{"formula": "CrSn(SO4)2", "sg": "C2/m", "xc": "r2SCAN+U", "⟨V_Bader⟩(Cr) [Å^3]": 10.3, "⟨V_Bader⟩(Sn) [Å^3]": 20.5, "⟨V_Bader⟩(S) [Å^3]": 3.6, "⟨V_Bader⟩(O) [Å^3]": 15.2}
{"formula": "NiSbSe", "sg": "Pmn21", "xc": "r²SCAN", "⟨V_Bader⟩(Ni) [Å^3]": 12.6, "⟨V_Bader⟩(Sb) [Å^3]": 23.1, "⟨V_Bader⟩(Se) [Å^3]": 23.0}
{"formula": "Pd2CuAu", "sg": "P4/mmm", "xc": "r²SCAN", "⟨V_Bader⟩(Pd) [Å^3]": 15.3, "⟨V_Bader⟩(Cu) [Å^3]": 10.9, "⟨V_Bader⟩(Au) [Å^3]": 17.2}
{"formula": "Ni2IrTe4", "sg": "C2/m", "xc": "r²SCAN", "⟨V_Bader⟩(Ni) [Å^3]": 12.6, "⟨V_Bader⟩(Ir) [Å^3]": 19.6, "⟨V_Bader⟩(Te) [Å^3]": 25.7}
{"formula": "C10H12Co2N2O10", "sg": "P21/c", "xc": "r2SCAN+rVV10", "⟨V_Bader⟩(N) [Å^3]": 13.8, "⟨V_Bader⟩(H) [Å^3]": 4.3, "⟨V_Bader⟩(Co) [Å^3]": 9.2, "⟨V_Bader⟩(C) [Å^3]": 8.1, "⟨V_Bader⟩(O) [Å^3]": 15.7}
{"formula": "CsTlNiI4", "sg": "P21/m", "xc": "r2SCAN+U+rVV10", "⟨V_Bader⟩(Cs) [Å^3]": 40.6, "⟨V_Bader⟩(Tl) [Å^3]": 32.4, "⟨V_Bader⟩(Ni) [Å^3]": 14.8, "⟨V_Bader⟩(I) [Å^3]": 48.7}
{"formula": "Sr2CaAg9", "sg": "R-3m", "xc": "r²SCAN", "⟨V_Bader⟩(Sr) [Å^3]": 20.0, "⟨V_Bader⟩(Ca) [Å^3]": 16.2, "⟨V_Bader⟩(Ag) [Å^3]": 23.4}
{"formula": "LuMnF7", "sg": "P21/m", "xc": "r2SCAN+U", "⟨V_Bader⟩(Lu) [Å^3]": 11.3, "⟨V_Bader⟩(Mn) [Å^3]": 6.2, "⟨V_Bader⟩(F) [Å^3]": 14.0}